Formula & Space group & System & Method & Remark & Result \\
\hline
MnLa$_{2}$O$_{6}$ & C2/c & 300 K & r2SCAN+U & - & third- to second-order force ratio F$_{3}$/F$_{2}$ in percent at classical thermal displacements 15; percentage contribution of four-phonon processes to the scattering of heat-carrying phonons 15; percent of lattice heat conduction due to interband phonon tunneling 11 \\
caesium hexafluoroarsenate (CsAsF$_{6}$) & R-3 & - & HSE & - & ε$_{∞}$ 1.97; index of refraction 1.40; birefringence δ 0.011; sub-bandgap reflectance 0.028; electronic part of the polarisability (α$_{el}$) 7.90 Å³ per formula unit \\
CoRb$_{3}$O$_{2}$ & Pnma & - & r²SCAN & - & vib. free energy (50 K) 31 meV per atom; vib. free energy (100 K) 25 meV per atom; vib. free energy (200 K) -1 meV per atom; vib. free energy (298 K) -37 meV per atom; vib. free energy (600 K) -190 meV per atom; vib. free energy (1000 K) -452 meV per atom \\
NiTa$_{4}$P & P4/mcc & - & r²SCAN & - & plasma energy ħω_p 3.2 eV; r.m.s. band velocity at the Fermi level 0.31 ×10⁶ m/s; spin-summed density of states at the Fermi energy 0.63 per eV per atom; λ 0.49; electron–phonon transport coupling constant λ$_{tr}$ 0.54; phonon energy ħω where cumulative λ$_{tr}$(ω) reaches λ$_{tr}$/2 15 meV \\
CuH$_{10}$C$_{10}$P$_{2}$O$_{2}$I & C2 & free holes & HSE06 with spin–orbit coupling & - & thermopower S with 1e+18 carriers/cm³ at 600 K 660 uV/K; thermopower S with 1e+19 carriers/cm³ at 600 K 461 uV/K; thermopower S with 1e+20 carriers/cm³ at 600 K 260 uV/K; thermopower S with 1e+21 carriers/cm³ at 600 K 41 uV/K \\
rhombohedral dysprosium oxide fluoride & - & 600 K & r²SCAN & - & median free path of the heat carriers 9.8 nm; κ-weighted median phonon speed 2.8 km s⁻¹; median phonon lifetime (heat-carrying modes) 3.6 ps \\
orthorhombic TiLa$_{2}$O$_{5}$ & - & conduction electrons & HSE06 with spin–orbit coupling & - & thermopower S with 1e+18 carriers/cm³ at 900 K -774 uV/K; thermopower S with 1e+19 carriers/cm³ at 900 K -576 uV/K; thermopower S with 1e+20 carriers/cm³ at 900 K -378 uV/K; thermopower S with 1e+21 carriers/cm³ at 900 K -189 uV/K \\
CrGeNbO$_{6}$ & P4$_{2}$nm & - & r2SCAN+U and HSE06 & signs depend on the cell's orientation & d$_{15}$ 8.6 pC/N; d$_{31}$ 1.4 pC/N; d$_{33}$ -0.8 pC/N \\